At the r²SCAN with HSE06 band edges level, Pb substituting for C in orthorhombic Si2CN4 in Aea2, #41 (remark: a further charge may be stable) shows a highest stable charge state of 1 e.